Compound	System	Functional	Remark	Result
aminated (001) surface of monoclinic HfO2 with 3.8 bridging NH2 and 3.8 bridging OH groups per nm²	Si atom (bonded to 4 F, and to O of the surface) of intact adsorbed SiF4, coverage 0.95 per nm²	r2SCAN ΔSCF on r2SCAN+rVV10 geometries	its lab check passed, but had no case like this; the surface is metastable, as it has a lower form	core-level Si 2p3/2 binding energy (from the vacuum level of the adsorbate-free surface, calibrated to one measured line) 108.11 eV
Si0.5Ge0.5(100)(2×1) surface with one chlorine atom bonded to each end of every dimer	surface Si atom (bonded to 3 Ge, and to O of the adsorbate; 3.3 Å below the adsorbate-free surface's top heavy atom) beside reacted RuO4 (split into O2Ru (on Ge and Si), O (on Ge and Si) and O (on Si)), coverage 0.82 per nm²	r2SCAN ΔSCF on r2SCAN+rVV10 geometries	its lab check passed, but had no case like this; one random arrangement of the alloy; other products may be lower	core-level Si 2p3/2 binding energy (from the vacuum level of the adsorbate-free surface, calibrated to one measured line) 106.32 eV; core-level Si 2p3/2 binding-energy shift (relative to the substrate's own line) 1.01 eV; initial-state part of the Si 2p3/2 shift (relative to the substrate's own line) 0.76 eV; final-state (screening) part of the Si 2p3/2 shift (relative to the substrate's own line) 0.25 eV
bare CoSi2(111) slab whose topmost trilayer is Si–Co–Si	surface Si atom (bonded to 3 Co and 3 Si, and to O of the adsorbate; 0.1 Å below the adsorbate-free surface's top heavy atom; one of 3 alike) beside intact adsorbed Ti(OMe)4, coverage 0.91 per nm²	RPBE ΔSCF on r2SCAN+rVV10 geometries	its lab check passed, but had no case like this	core-level Si 2p3/2 binding energy (from the Fermi level, calibrated to one measured line) 99.79 eV; core-level Si 2p3/2 binding-energy shift (relative to the substrate's own line) 0.29 eV
clean β-Si3N4(10-10) surface	surface Si atom (bonded to 3 N, and to Cl of the adsorbate; 0.4 Å above the adsorbate-free surface's top heavy atom; Si-N 1.70 to 1.73 Å, Si-adsorbate Cl 2.04 Å) beside reacted SiCl4 (split into Cl2Si (on N) and 2 × Cl (on Si)), coverage 0.76 per nm²	PBEsol ΔSCF on r2SCAN+rVV10 geometries	its lab check passed, but had no case like this; other products may be lower	core-level Si 2p3/2 binding energy (from the vacuum level of the adsorbate-free surface, calibrated to one measured line) 107.78 eV; core-level Si 2p3/2 binding-energy shift (relative to the substrate's own line) 0.51 eV